{"compound": "Hf2As", "space_group": "P-62m", "system": "(10-10) surface plane, 18.7 Å thick film", "method": "r2SCAN", "E_vac − EF [eV]": 3.97}
{"compound": "Pt3Mg4", "space_group": "R-3m", "system": "(0001) surface plane, 7.1 Å thick film", "method": "GAM", "E_vac − EF [eV]": 3.17}